Computed values

Calculations on the (10-10) surface of hcp Ru [P63/mmc] (18.8 Å film) with PBEsol (remark: doubtful: it includes the strain energy of another functional's geometry) yield an E_surf of 3.44 J m⁻².
With PET-OMat-S (machine-learned potential), we obtain for monoclinic Ti3Sn2Sb2(110) surface [C2/m] (8.0 Å thick film) an E_surf of 0.75 J m⁻².
With PW91, we obtain for the (11-20) surface of InAlNSb [R3m] (7.9 Å film) (remark: doubtful: it includes the strain energy of another functional's geometry) an E_surf of 0.26 J m⁻².
Calculations on tetragonal ordered AlP0.6Sb0.4(100) surface [I-4m2] (6.1 Å thick film) with PBEsol yield an E_surf of 0.81 J m⁻².
With SCAN, we obtain for NaCl-type strontium sulfide(110) surface (4.2 Å thick film) (remark: doubtful: it includes the strain energy of another functional's geometry) an E_surf of 0.79 J m⁻².
With MACE-MPA-0 (machine-learned potential), we obtain for cubic MnCrGe2(110) surface [Fm-3m] (4.1 Å thick film) an E_surf of 0.57 J m⁻².
Calculations on orthorhombic ordered Ta0.5Nb0.5N(100) surface [Imm2] (8.9 Å thick film) with PBE yield an E_surf of 2.97 J m⁻².
With PBEsol, we obtain for rocksalt indium nitride(110) surface [Fm-3m] (6.6 Å thick film) an E_surf of 1.61 J m⁻².
Calculations on rocksalt lead selenide(001) surface [Fm-3m] (9.1 Å thick film) with PBEsol yield an E_surf of 0.29 J m⁻².
With PBE+D3(BJ), we obtain for trigonal ordered HgSe0.5Te0.5(11-20) surface [P3m1] (11.2 Å thick film) (remark: doubtful: it includes the strain energy of another functional's geometry) an E_surf of 0.24 J m⁻².
With PBE, we obtain for cubic ReSTe(001) surface [F-43m] (15.3 Å thick film) an E_surf of 0.49 J m⁻².
With PBEsol, we obtain for the (100) surface of RuNiAl3 [I4mm] (6.1 Å film) an E_surf of 2.48 J m⁻².
Calculations on B20 nickel monosilicide(001) surface (8.9 Å thick film) with PBEsol yield an E_surf of 1.09 J m⁻².
Calculations on orthorhombic MgZn2O3(100) surface [Cmc2_1] (9.7 Å thick film) with WC (remark: doubtful: it includes the strain energy of another functional's geometry) yield an E_surf of 1.29 J m⁻².
Calculations on the (11-20) surface of LiGaAsI [R3m] (12.4 Å film) with PBE yield an E_surf of 0.32 J m⁻².
With PET-OMAD-S (machine-learned potential), we obtain for tetragonal MoGeSi(110) surface [I4mm] (11.5 Å thick film) an E_surf of 1.86 J m⁻².